Calculated properties

With r2SCAN+U, we obtain for MgVO3 (magnesium vanadium oxide) (Cmcm) a G of 37 GPa and an elastic modulus (E) of 100 GPa.
Calculations on MnTcSi14N32 (P-1) with DFT (r2SCAN) yield an enthalpy of formation of -0.49 eV/atom.
Calculations on Cs3C8 (cesium carbide) (P-6m2) with r2SCAN+rVV10 yield a cell volume per atom of 29.9 A^3/atom.
Calculations on La2Sc2O (P4/mmm) with DFT (r2SCAN) yield a bulk modulus B0 of 61 GPa.
With DFT-PBEsol, we obtain for the (0001) surface of KLaO(CO3) (P-6m2) a surface energy per unit area of 0.66 J/m2.
Calculations on CrB2O6 (P-1) with DFT (r2SCAN) yield a cell volume per atom of 13.9 A^3/atom.
Calculations on Ga2AlSe2S2 (Pnnm) with r2SCAN+rVV10 yield a calculated density of 3.94 g/cm3, a formation energy ΔEcp relative to the most competing phases of 57 meV per atom and a cohesive energy of 3.89 eV/atom.
Calculations on Ti19Ge4N16 (R-3m) with DFT (r2SCAN) yield a calculated VBM–CBM gap of 0.00 eV.
With hybrid DFT (HSE06), we obtain for Cd6SnO8 (Fm-3m) a calculated Eg (direct) of 1.44 eV, a calculated density of 7.44 g/cm3 and a formation energy ΔEcp relative to the most competing phases of 14 meV per atom.
Calculations on CaLa2Gd2MgSi2O12 (I41/acd) with hybrid DFT (HSE06) yield a calculated VBM–CBM gap of 4.45 eV.
With DFT (r2SCAN), we obtain for MoSi (molybdenum silicide) (P4/nmm) an enthalpy of formation of -0.37 eV/atom.
Calculations on Ta4Nb3WSi16 (tantalum niobium tungsten silicide) (P222) with DFT (r2SCAN) yield a cell volume per atom of 14.5 A^3/atom.
Calculations on AgCu9Be5Si5Te20 (I-4) with r2SCAN+rVV10 yield a bulk modulus B0 of 61 GPa.
With DFT (r2SCAN), we obtain for HoWO4Br (P-1) a cell volume per atom of 17.7 A^3/atom.
Calculations on BaTiTeO6 (Pnma) with DFT (r2SCAN) yield a calculated density of 5.76 g/cm3, a formation energy ΔEcp relative to the most competing phases of 45 meV per atom and a cohesive energy of 5.30 eV/atom.
Calculations on CuAlI4 (copper aluminum iodide) (P-43n) with r2SCAN+rVV10 yield a calculated density of 3.62 g/cm3, a formation energy ΔEcp relative to the most competing phases of 45 meV per atom and a cohesive energy of 2.81 eV/atom.
With hybrid DFT (HSE06), we obtain for SrCaBN2Cl (Pnma) a calculated VBM–CBM gap of 4.33 eV.
Calculations on Zn3SeO6 (R-3) with hybrid DFT (HSE06) yield a calculated Eg (direct) of 3.20 eV and a calculated band-gap energy (incl. SOC) of 3.02 eV.
With DFT (r2SCAN), we obtain for Hf3GaC2 (hafnium gallium carbide) (R-3m) a calculated density of 11.61 g/cm3, a formation energy ΔEcp relative to the most competing phases of 13 meV per atom, a cohesive energy of 7.13 eV/atom and an electronic density of states at the Fermi level N(EF) of 0.19 per eV per atom.
With r2SCAN+rVV10, we obtain for ZnTiN2 (zinc titanium nitride) (Pm) a G of 57 GPa and an elastic modulus (E) of 152 GPa.
Calculations on EuCuSnGe24Si32P5 (P1) with DFT (r2SCAN) yield a G of 55 GPa and an elastic modulus (E) of 134 GPa.
Calculations on pyrochlore samarium pyrogermanate with hybrid DFT (HSE06) yield a cell volume per atom of 11.5 A^3/atom.
Calculations on Na2BaO2 (sodium barium oxide) (P-3m1) with DFT (r2SCAN) yield a calculated density of 4.25 g/cm3, a formation energy ΔEcp relative to the most competing phases of 4 meV per atom and a cohesive energy of 3.89 eV/atom.
With r2SCAN+U, we obtain for Zn4Fe2O7 (zinc iron oxide) (C2/m) a calculated VBM–CBM gap of 2.11 eV.